aminated monoclinic HfO2(001), with 3.8 bridging NH2 and 3.8 bridging OH per nm², reaction MoF6 → MoF5* + F*, 1.06 nm² cell by HSE06-D3(BJ)//r2SCAN+rVV10 (remark: r2SCAN+rVV10 missed its lab check on barriers; includes a surface proton's move; other bonds change too; the slab has a lower form) => activation barrier (from the adsorbed state) 0.26 eV
clean (001) surface of C54-type TiSi2, H2O adsorbed on a full inhibitor layer of butanethiol (bound by BuSH → C4H9S* + H*; 5.1 per nm²), simulation cell cross-section 1.57 nm² by RPBE//r2SCAN+rVV10 (remark: r2SCAN+rVV10 missed its lab check on layers' densities and losses; the slab has a lower form) => molecular adsorption energy (negative if bound) 0.28 eV
bare (100) face of TiN, reaction [C6H4N3]* + Mo(CO)6 → [C6H4N3]Mo(CO)5* + CO at a full inhibitor layer of benzotriazole (bound by benzotriazole → C6H4N3* + ½ H2; 5.0 per nm²), simulation cell cross-section 1.78 nm² by rev-vdW-DF2//r2SCAN+rVV10 (remark: not checked against measurements; from a constrained structure, not a true saddle) => transition-state energy (relative to the separated reactants) 6.39 eV, activation barrier (from the adsorbed state) 6.70 eV
clean W(110) surface, reaction C8H18O3P* → C8H18O2P* + O* at a full inhibitor layer of octylphosphonic acid (bound by OctPO3H2 → PC8H18O3* + ½ H2; 5.4 per nm²), simulation cell cross-section 1.48 nm² by transition-state theory on r2SCAN+rVV10 (remark: this method missed its lab check on layers' densities and losses; an unconfirmed saddle; faster ways of decomposing weren't searched; the product can fall back, so it assumes a further step that takes 1 s; the products may lie far above their lowest places; the saddle covers only part of the step; with estimated vibrations) => log10 of the net rate per site in s⁻¹, ignoring competing reactions (150 °C) 1.9, log10 of the net rate per site in s⁻¹, ignoring competing reactions (250 °C) 2.7, log10 of the net rate per site in s⁻¹, ignoring competing reactions (350 °C) 2.3, log10 of the net rate per site in s⁻¹, ignoring competing reactions (450 °C) 1.9
alpha-cristobalite SiO2(101) with 4.9 surface hydroxyls per nm² present as single silanols, reaction O-H* + RuCp2 → O-Ru(C5H5)* + CpH (RuCp2 = bis(cyclopentadienyl)ruthenium), simulation cell cross-section 1.63 nm² by rev-vdW-DF2//r2SCAN+rVV10 (remark: not checked against measurements) => reaction energy (from the separated reactants to the adsorbed products) 0.40 eV, reaction energy (from the separated reactants to the separated products) 2.16 eV, desorption energy of the gaseous product 1.76 eV
clean Ru(10-10) surface, inhibitor layer of (dimethylamino)trimethylsilane (bound by SiMe3(NMe2) → SiC5H14N* + ½ H2), in-plane cell area 0.92 nm², areal density of 1.1 molecules/nm² by r2SCAN+rVV10 => work function 3.34 eV
clean Cu(111) surface, reaction C4H3S* + H2O → thiophene + OH* at a full inhibitor layer of thiophene (bound by thiophene → C4H3S* + ½ H2; 4.7 per nm²), simulation cell cross-section 1.48 nm² by rev-vdW-DF2//r2SCAN+rVV10 (remark: r2SCAN+rVV10 missed its lab check on layers' densities and losses; a higher saddle may lie on the way; the reference surface relaxed to a lower form; the surface rearranged as it relaxed) => transition-state energy (relative to the separated reactants) 0.71 eV
bare Ir(111), reaction HfCp(NMe2)3 → C11H22HfN3* + H* (by C-H scission; HfCp(NMe2)3 = (cyclopentadienyl)tris(dimethylamido)hafnium), 1.02 nm² cell by r2SCAN+rVV10 (remark: not checked against measurements) => reaction energy (from the separated reactants to the adsorbed products) -3.74 eV
bare Pt(111), HfCl4 adsorbed on a full inhibitor layer of butylphosphonic acid (bound by BuPO3H2 → PC4H10O3* + ½ H2; 4.8 per nm²), 1.67 nm² cell by r2SCAN+rVV10 (remark: not checked against measurements; includes a rearrangement of the surface) => molecular adsorption energy (negative if bound) -0.97 eV
amorphous MoO3 with 4.1 OH/nm² (model of the native oxide on Mo), MoCl5 adsorbed on a full inhibitor layer of butylphosphonic acid (bound by BuPO3H2 + OH* → PC4H10O3* + H2O; 3.4 per nm²), less one molecule per cell,, supercell area 1.46 nm², p_gas = 10 Pa by transition-state theory on optB88-vdW//r2SCAN+rVV10 (remark: not checked against measurements; one patch of a glass that a learned potential made; the reference layer relaxed to a lower form; with estimated vibrations) => log10 of the equilibrium fractional coverage by the intact molecule, ignoring reactions (400 °C) -5.3
amorphous Si3N4 with 4.3 F and 4.3 NH per nm², (1-ethyl-1,4-cyclohexadiene)(ethylbenzene)ruthenium adsorbed, 1.16 nm² cell by transition-state theory on HSE06-D3(BJ)//r2SCAN+rVV10 (remark: not checked against measurements; crowded by its periodic images; one patch of a glass that a learned potential made; the slab has a lower form) => Arrhenius activation energy of molecular desorption (250 °C) 1.00 eV, log10 of the rate constant of molecular desorption in s⁻¹ (150 °C) 6.4, log10 of the rate constant of molecular desorption in s⁻¹ (250 °C) 8.7, log10 of the rate constant of molecular desorption in s⁻¹ (350 °C) 10.3, log10 of the rate constant of molecular desorption in s⁻¹ (450 °C) 11.3
clean Co(0001) surface, reaction CoCp(CO)2 → Co(C5H5)(CO)* + CO* (CoCp(CO)2 = dicarbonyl(cyclopentadienyl)cobalt) at a full inhibitor layer of (dimethylamino)trimethylsilane (bound by SiMe3(NMe2) → SiC5H14N* + ½ H2; 2.0 per nm²), less one molecule per cell,, simulation cell cross-section 1.47 nm² by r2SCAN+rVV10 => Bader charge of the reacting C atom at the transition state 0.47 e
disordered RuO2 layer on Ru(0001), with 3.8 OH per nm² (a model of ruthenium's native oxide), reaction [C4H9S]* + MoCl5 → Cl* + [C4H9S]MoCl4 at a full inhibitor layer of butanethiol (bound by BuSH + OH* → C4H9S* + H2O; 3.8 per nm²), supercell area 1.57 nm², p_gas = 10 Pa by transition-state theory on r2SCAN+rVV10 (remark: not checked against measurements; an unconfirmed saddle; one patch of a glass that a learned potential made; the adsorbed precursor is ionized, so this holds only at about one per cell; with estimated vibrations) => Arrhenius activation energy of the reaction from the adsorbed state (400 °C) 0.38 eV, log10 of the prefactor of the reaction from the adsorbed state in s⁻¹ (400 °C) 11.0, log10 of the rate constant of the reaction from the adsorbed state in s⁻¹ (400 °C) 8.2
amorphous Al2O3 surface with an OH density of 7.2 nm⁻², reaction O-H* + MoO2Cl2 → O-MoO2Cl* + HCl at a full inhibitor layer of (dimethylamino)dimethyl(octyl)silane (bound by SiMe2(nOct)(NMe2) + H* → SiC10H23* + C2H7N; 2.7 per nm²), supercell area 1.11 nm², p_gas = 10 Pa by transition-state theory on ωB97M-V//r2SCAN+rVV10 (remark: not checked against measurements; an unconfirmed saddle; one patch of a glass that a learned potential made; the slab has a lower form; with estimated vibrations) => log10 of the net rate per site in s⁻¹, ignoring competing reactions (250 °C) -7.4, log10 of the net rate per site in s⁻¹, ignoring competing reactions (400 °C) -6.2, log10 of the net rate per site in s⁻¹, ignoring competing reactions (550 °C) -5.4
hydroxylated monoclinic ZrO2(-111), with 4.5 bridging OH per nm², carrying the product of O-H* + Ru(dmpd)2 → O-Ru(dmpd)* + Hdmpd, reaction Ru(dmpd)* + H2 → RuH* + Hdmpd, simulation cell cross-section 1.33 nm² by ωB97M-V//r2SCAN+rVV10 (remark: not checked against measurements; the precursor's own reaction is doubtful) => transition-state energy (relative to the separated reactants) 0.52 eV, reaction energy (from the separated reactants to the adsorbed products) 0.14 eV, reaction energy (from the separated reactants to the separated products, with the surface annealed) 2.98 eV
amorphous WO3 with 4.1 OH per nm² (a model of tungsten's native oxide), carrying the product of Ru(PhEt)(Et-chd) → Ru(PhEt)* + Et-chd, reaction Ru(PhEt)* + H2 → RuH(PhEt·H)*, simulation cell cross-section 1.46 nm² by optB88-vdW//r2SCAN+rVV10 (remark: not checked against measurements; its electronic state is in doubt; one patch of a glass that a learned potential made; the precursor's own reaction is doubtful) => reaction energy (from the separated reactants to the adsorbed products) 0.14 eV
pristine Si–Co–Si trilayer-terminated CoSi2(111), reaction Hf(NMe2)4 → C8H23HfN4* + H* (by C-H scission; Hf(NMe2)4 = tetrakis(dimethylamido)hafnium) at a full inhibitor layer of (dimethylamino)trimethylsilane (bound by SiMe3(NMe2) → SiC5H14N* + H*; 2.7 per nm²), simulation cell cross-section 1.10 nm² by r2SCAN+rVV10 (remark: not checked against measurements; from a constrained structure, not a true saddle) => transition-state energy (relative to the separated reactants) 3.18 eV, activation barrier (from the adsorbed state) 3.93 eV, shift of the transition-state energy by the inhibitor (inhibited less uninhibited surface, each at its best site) 5.79 eV
4H-SiC(0001), with one OH on each top Si atom, reaction Mo(PhEt)2 → Mo(PhEt)* + PhEt (Mo(PhEt)2 = bis(ethylbenzene)molybdenum), 0.98 nm² cell by rev-vdW-DF2//r2SCAN+rVV10 (remark: not checked against measurements; on the hexagonally stacked one of this polytype's two terraces; the path was followed in a higher electronic state) => reaction energy (from the separated reactants to the adsorbed products) 0.59 eV, desorption energy of the gaseous product 0.61 eV
bare Mo(110), reaction CoCp(CO)2 → C7H4CoO2* + H* (by C-H scission; CoCp(CO)2 = dicarbonyl(cyclopentadienyl)cobalt), 1.12 nm² cell by rev-vdW-DF2//r2SCAN+rVV10 (remark: r2SCAN+rVV10 missed its lab check on barriers) => transition-state energy (relative to the separated reactants) -3.62 eV
(0001) surface of wurtzite CoO bearing 5.7 bridging OH groups per square nanometre, representing cobalt native oxide, reaction Ru(tmm)(CO)3 → Ru(tmm)(CO)2* + CO (Ru(tmm)(CO)3 = tricarbonyl(trimethylenemethane)ruthenium) at a full inhibitor layer of aniline (bound by aniline + OH* → C6H6N* + H2O; 3.6 per nm²), less one molecule per cell,, simulation cell cross-section 1.40 nm² by r2SCAN+rVV10 (remark: not checked against measurements; other bonds change too) => reaction energy (from the separated reactants to the adsorbed products) 0.55 eV, reaction energy (from the separated reactants to the separated products) 0.67 eV
Si(100)-(2×1), with one H on each dimer atom, carrying the product of Ru(chd)(CO)3 → Ru(chd)(CO)2* + CO, reaction RuH(chd)(CO)2* + H2 → RuH(chd)(CO)(H2)* + CO, 1.18 nm² cell by HSE06-D3(BJ)//r2SCAN+rVV10 (remark: not checked against measurements; other bonds change too) => reaction energy (from the separated reactants to the adsorbed products) 1.15 eV, reaction energy (from the separated reactants to the separated products) 1.33 eV, desorption energy of the gaseous product 0.18 eV